{"formula": "Pb₃HgSeTe₃", "sg": "Amm2", "xc": "DFT-LDA", "remark": "without LO-TO splitting", "ω_max(Γ) [cm⁻¹]": 142}